PBE+U gives Rb2Ni2O3F2 (C2/m) a formation energy of -1.7 eV per atom. SevenNet-l3i5+D3(BJ) (machine-learned potential) predicts that KNaTa2O6 (P4/mmm) has a volume of 13 Å³ per atom. vdW-DF-C09 gives ordered Sn0.5Ge0.5O (Imma) a volume of 16 Å³ per atom. MACE-MPA-0 (machine-learned potential) gives a 2D slab of vanadium(IV) telluride (VTe2) a mean in-plane Young's modulus of the sheet of 35.87 N/m. revPBE gives GeSi6C7 (R3m) a calculated band gap of 1.5 eV. PBE gives InAlSe3 (R-3) (remark: doubtful: it includes the strain energy of another functional's geometry) a formation energy of -0.6 eV per atom. GFN1-xTB (tight binding) gives ordered Ge0.75Sn0.25 (P-4m2) an elastic constant C44 of 32.18 GPa, a Poisson's ratio (Hill average) of 0.327, a Vickers hardness (empirical estimate) of 4.067 GPa, a longitudinal speed of sound in a polycrystal of 4.422 km/s, a transverse speed of sound in a polycrystal of 2.241 km/s and an elastic Debye temperature of 252.3 K. LDA predicts that Ti3CN2 (P2_1/m) (-3% biaxial strain in the (001) plane) has a density of states within about 0.4 eV of the Fermi level of 0.320 states/eV per atom, an energy relative to the unstrained cell of 35.67 meV/atom and a mean in-plane stress, positive in tension of -21.51 GPa. PBE gives InGaAl4Sb6 (P3m1) (+1.6% biaxial strain in the (0001) plane) (remark: doubtful: the gap is so narrow that the bands may be crossed or inverted) a calculated band gap of 0.1 eV. EAM (force field) predicts that TiTaWCo9 (P4mm) has a volume of 12 Å³ per atom. PBE predicts that aluminium diboride (AlB2) (P6/mmm) has a lowest optical phonon at the zone centre (negative if imaginary) of 289.1 cm⁻¹. LDA predicts that Sn5C3Ge2 (Imm2) (remark: doubtful) has a density of states within about 0.2 eV of the Fermi level of 0.062 states/eV per atom. WC gives HfZn (Pm-3m) a volume of 17 Å³ per atom. PBE gives ordered TiGe0.25Si1.75 (C2) (+2.4% uniaxial strain along [001]) a calculated band gap of 0.0 eV. PBE gives Ca2AsVO6 (I4/m) (on the lattice of Ca2SbVO6) a mean distance to the nearest neighbour of 2.032 Å and a mean distance from the As site to its 6 nearest neighbours of 2.109 Å. PBEsol predicts that β-copper(II) diphosphate (-1% biaxial strain in the (100) plane) (remark: not the ground state) has a longest distance from Cu to its first shell of neighbours of 1.969 Å and a strain normal to the (100) plane of 0.746 %.